Calculations on LuAg₂GaO₄ (space group C2/m) with SevenNet-0 (machine-learned potential) yield a wavenumber of the lowest-lying optical phonon at the Brillouin zone centre (negative if imaginary) of 61.32 cm-1.

Calculations on CaPd₂As₂ (space group I4/mmm) (biaxial ε∥ = -1.5%, (001) plane) with r2SCAN yield a wavenumber of the lowest-lying optical phonon at the Brillouin zone centre (negative if imaginary) of 60.90 cm-1.

With PBEsol+D3(BJ), we obtain for ordered Hg₀.₅Cd₀.₅Se (space group P3m1) (at 3 GPa) a wavenumber of the lowest-lying optical phonon at the Brillouin zone centre (negative if imaginary) of 10.53 cm-1.

Calculations on Li₂TaNbO₆ (space group P4/mmm) with r2SCAN yield a wavenumber of the lowest-lying optical phonon at the Brillouin zone centre (negative if imaginary) of -238.1 cm-1.

With SevenNet-l3i5 (machine-learned potential), we obtain for Cr₃Fe₃Ga₂ (space group Amm2) (remark: doubtful: it relaxed to a cell whose proportions differ from the given one's by over 8%) a wavenumber of the lowest-lying optical phonon at the Brillouin zone centre (negative if imaginary) of 68.37 cm-1.

Calculations on Co₂Cu (space group I4/mmm) with EAM (force field) yield a wavenumber of the lowest-lying optical phonon at the Brillouin zone centre (negative if imaginary) of 180.3 cm-1.

Calculations on Fe₂Co₃Ag₃ (space group P4mm) with SevenNet-0 (machine-learned potential) yield a wavenumber of the lowest-lying optical phonon at the Brillouin zone centre (negative if imaginary) of -31.72 cm-1.

Calculations on rock-salt strontium monotelluride (biaxial ε∥ = -1.5%, (001) plane) with PBEsol yield a wavenumber of the lowest-lying optical phonon at the Brillouin zone centre (negative if imaginary) of 113.7 cm-1 and a direction-averaged optical dielectric constant of 6.349.

Calculations on Nb₂CP (space group P6₃/mmc) with r2SCAN yield a wavenumber of the lowest-lying optical phonon at the Brillouin zone centre (negative if imaginary) of 121.8 cm-1.

Calculations on NbMoN₂ (space group P-6m2) with MACE-MPA-0 (machine-learned potential) yield a wavenumber of the lowest-lying optical phonon at the Brillouin zone centre (negative if imaginary) of 175.2 cm-1.

With SevenNet-0 (machine-learned potential), we obtain for YCd₂InO₅ (space group P6₃/mmc) a wavenumber of the lowest-lying optical phonon at the Brillouin zone centre (negative if imaginary) of 23.68 cm-1.

Calculations on ordered Si₀.₅Ge₀.₅ (space group P2₁/m) (biaxial ε∥ = +1%, (001) plane) with GFN1-xTB (tight binding) yield a wavenumber of the lowest-lying optical phonon at the Brillouin zone centre (negative if imaginary) of 70.31 cm-1.

Calculations on tetragonal tungsten silicide (space group I4/mmm) with PBEsol yield a wavenumber of the lowest-lying optical phonon at the Brillouin zone centre (negative if imaginary) of 262.2 cm-1.

Calculations on PbSi₄Ge₅ (space group I-4m2) with GFN1-xTB (tight binding) yield a wavenumber of the lowest-lying optical phonon at the Brillouin zone centre (negative if imaginary) of 34.09 cm-1.

With r2SCAN, we obtain for HfPtSi (space group F-43m) a wavenumber of the lowest-lying optical phonon at the Brillouin zone centre (negative if imaginary) of 183.5 cm-1, a direction-averaged optical dielectric constant of 14.03, a zero-frequency electronic refractive index (directional average) of 3.746 and a linear birefringence (e-ray index minus o-ray index) of 0.000.

Calculations on GaAlNAs (space group P3m1) with r2SCAN yield a wavenumber of the lowest-lying optical phonon at the Brillouin zone centre (negative if imaginary) of 91.14 cm-1.

With SevenNet-0+D3(BJ) (machine-learned potential), we obtain for Ga₄Sb₃Bi (space group P-4m2) a wavenumber of the lowest-lying optical phonon at the Brillouin zone centre (negative if imaginary) of 38.71 cm-1.

With PBE, we obtain for TiWAl₂ (space group P4/mmm) a wavenumber of the lowest-lying optical phonon at the Brillouin zone centre (negative if imaginary) of 110.0 cm-1.

With optB86b-vdW, we obtain for 1T-hafnium(IV) selenide (at 4 GPa) a wavenumber of the lowest-lying optical phonon at the Brillouin zone centre (negative if imaginary) of 104.2 cm-1.

Calculations on an ultrathin sheet of hafnium disulphide (HfS₂) (biaxial in-plane strain ε = +3%) with r2SCAN yield a wavenumber of the lowest-lying optical phonon at the Brillouin zone centre (negative if imaginary) of 145.1 cm-1.

With PBE, we obtain for an ultrathin sheet of yttrium(III) chloride (YCl₃) (biaxial in-plane strain ε = +1.5%) a wavenumber of the lowest-lying optical phonon at the Brillouin zone centre (negative if imaginary) of 51.06 cm-1.

With r2SCAN, we obtain for PbSn (space group I-4m2) a wavenumber of the lowest-lying optical phonon at the Brillouin zone centre (negative if imaginary) of 32.96 cm-1.

With MACE-MPA-0 (machine-learned potential), we obtain for rock-salt hafnium monocarbide (space group Fm-3m) (uniaxial [001] strain of -3%) a wavenumber of the lowest-lying optical phonon at the Brillouin zone centre (negative if imaginary) of 372.2 cm-1.

Calculations on an ultrathin sheet of scandium sesquitelluride (Sc₂Te₃) with LDA yield a wavenumber of the lowest-lying optical phonon at the Brillouin zone centre (negative if imaginary) of 51.00 cm-1.

With PET-OMat-S (machine-learned potential), we obtain for In₄GaP₂Sb₃ (space group R3m) a wavenumber of the lowest-lying optical phonon at the Brillouin zone centre (negative if imaginary) of 25.15 cm-1.

Calculations on pyrite-type ruthenium ditelluride with optB88-vdW yield a wavenumber of the lowest-lying optical phonon at the Brillouin zone centre (negative if imaginary) of 97.90 cm-1.

With LDA, we obtain for hexagonal nickel monosulfide (biaxial ε∥ = -1.2%, (0001) plane) a wavenumber of the lowest-lying optical phonon at the Brillouin zone centre (negative if imaginary) of 115.7 cm-1.

Calculations on CaPbF₄ (space group R-3m) with PBE yield a wavenumber of the lowest-lying optical phonon at the Brillouin zone centre (negative if imaginary) of 80.27 cm-1.

Calculations on In4PAs3 (space group Cm) with r2SCAN yield a wavenumber of the lowest-lying optical phonon at the Brillouin zone centre (negative if imaginary) of 43.78 cm-1.

With MACE-MPA-0 (machine-learned potential), we obtain for CsMn2B2 (space group I4/mmm) a wavenumber of the lowest-lying optical phonon at the Brillouin zone centre (negative if imaginary) of 37.99 cm-1.

With CHGNet 0.3.0 (machine-learned potential), we obtain for wurtzite GaP (space group P63mc) a wavenumber of the lowest-lying optical phonon at the Brillouin zone centre (negative if imaginary) of 57.19 cm-1.

With MACE-MPA-0 (machine-learned potential), we obtain for LaCu₂ (space group P6/mmm) a wavenumber of the lowest-lying optical phonon at the Brillouin zone centre (negative if imaginary) of 106.6 cm-1.